- TlAsS₂ in No. 14: r²SCAN+rVV10 enthalpy of formation -0.33 eV atom⁻¹
- Na2LiAlH6 in Fm-3m: r²SCAN enthalpy of formation -0.30 eV atom⁻¹
- EuGd₂O₄Cl in No. 119: r²SCAN enthalpy of formation -3.33 eV atom⁻¹
- BaTaN₂ in No. 129: GGA-PBE enthalpy of formation -0.97 eV atom⁻¹